{"compound": "intermediate state in In-O bond cleavage by H3PO4(aq) in In2O3 modeled as the cluster InCl2(H2O)-OIn(OH)2(H2O)", "system": "3 further explicit waters, etchant at 1 mol/L, a path on which the metal first binds the new group; at this point: with the bond whole and a new group other than water on the metal", "method": "ωB97M-V/SMD//B3LYP-D4", "In-O Wiberg bond order (bond to the leaving group)": 0.34, "intrinsic atomic orbital charge on the central In [e]": 1.31, "intrinsic atomic orbital charge on the leaving O [e]": -0.90}
{"compound": "third transition state in the aqueous cleavage of the In-O bond of In(OH)2(H2O)-OZn(OH)(H2O)2 (a cluster model of an oxide of In, Ga, Zn or Sn, such as IGZO or ITO) by HF2⁻", "system": "3 further explicit waters, etchant at 1 mol/L, a path on which the metal first binds the new group; at this point: 2 H transfers", "method": "ωB97M-V/SMD//B3LYP-D4", "In-O Wiberg bond order (bond to the leaving group)": 0.24}